Computed values

| formula | symmetry | system | functional | remark | result |
|---|---|---|---|---|---|
| 4H-SiC | - | lithium-on-carbon substitution, Wyckoff position 2a (0, 0, 0.19) | r2SCAN with HSE06 band edges | further charges may be stable | 300 K emission peak width (FWHM) for capture of a VBM hole by the +1 charge state 0.48 eV |
| NbO(AsO4) | P4/n | Si on As's site | HSE06 | - | E(1+/0) - E_VBM 0.41 eV; E_CBM - E(1+/0) 4.42 eV; E(0/1-) - E_VBM 0.80 eV; E_CBM - E(0/1-) 4.04 eV |
| ordered Mg₀.₇₅Hg₀.₂₅Se | Pmn2₁, orthorhombic | selenium on the mercury site | r2SCAN+rVV10 with HSE06 band edges | - | zero-phonon line energy E_ZPL for capture of a hole by the defect with charge -2 1.79 eV; reorganization energy for hole capture by the q = -2 defect 0.59 eV; PL band maximum ħω_max for radiative capture of a VBM hole in charge state -2 1.20 eV; 300 K emission peak width (FWHM) for capture of a VBM hole by the -2 charge state 0.42 eV |
| Sr₂SnO₄ | P4₂/ncm, tetragonal | (001) facet, top layer 2 O, then 2 Sr, from the bulk band edges | HSE06 | - | ionisation energy 5.3 eV |
| Ba₃SiI₂ | Fddd, orthorhombic | (010) facet, top layer Ba, then BaSiI₂, from the bulk band edges | r2SCAN+rVV10 | - | ionisation energy 2.6 eV |
| CaMg₂Ni₉ | R3̄m, rhombohedral | (0001) facet, top layer Mg, then 3 Ni | r2SCAN | - | workfunction 3.4 eV |
| KNbS₂ | P6₃/mmc, hexagonal | (0001) facet, top layer a half-occupied layer of K, then S | r2SCAN | - | lowest empty surface level below the bottom of the conduction band 1.01 eV; scalar surface stress ½ Tr f (positive if tensile) 0.9 N/m |
| Ba2YGaTe5 | Cmc21 | Y vacancy, in the growth that favours it most | r2SCAN+rVV10 with HSE06 band edges | further charges may be stable | formation energy at the VBM for charge state +3 1.55 eV; formation energy at the VBM for charge state +2 1.27 eV; formation energy at the VBM for charge state +1 1.11 eV; formation energy at the VBM for charge state -1 2.70 eV; formation energy at the VBM for charge state -2 3.62 eV; formation energy at the VBM for charge state -3 4.15 eV |